Calculations on lead on the indium site (PbIn) (site 1 of 2) in AlInP2 (Aem2) (on 1 of 8 sublattice sites) with HSE06 (remark: doubtful: it includes the strain energy of another functional's geometry) yield an energy of substitution of 1.85 eV.
With optPBE-vdW, we obtain for the In3Ag2RhLa3 (10-10) surface (P-62m) (19.5 Å thin film) (remark: doubtful: it includes the strain energy of another functional's geometry) a surface energy per unit area of 0.90 J/m².
Calculations on the Al2InP2As (10-10) surface (P6_3mc) (10.4 Å thin film) with LAK yield a calculated band gap of 1.42 eV.
Calculations on the GaMnNi2 (100) surface (I4/mmm) (7.5 Å thin film) with MS0 yield a work function of 4.44 eV.
With v2-sregTM, we obtain for AlZnCuBa (R3m) an electronic DOS in a window of about ±0.4 eV centered on the Fermi energy of 0.564 states/eV per atom.
Calculations on CsRbV2N4 (F-43m) with HSE06 yield a calculated band gap of 1.19 eV.
Calculations on Al7P2As5 (Imm2) with HSE06 yield an a of 3.978 Å, a lattice parameter b of 27.84 Å and a unit-cell parameter c of 5.616 Å.
Calculations on the (100) surface of Ni5Ge (C2/m) (3.7 Å film) with PBEsol yield a surface energy per unit area of 2.56 J/m².